When the reaction RuO(Cp)* → Ru(Cp)* + O* on Ru(10-15) is calculated with r²SCAN+rVV10//rev-vdW-DF2 (remark: the same calculation in rev-vdW-DF2 missed its lab check), the transition-state energy relative to the adsorbed reactant is 0.14 eV.

We ran optB88-vdW//rev-vdW-DF2 on the Ta(CH3O)* ⟶ Ta* + CH3O* dissociation on the Si-terminated (10-12) facet of TaSi2 (remark: the same calculation in rev-vdW-DF2 missed its lab check; the saddle has no imaginary mode on a rigid slab; the barrier may be too low, as DFT didn't follow the whole path) and found that its transition-state energy relative to the adsorbed reactant is 1.75 eV.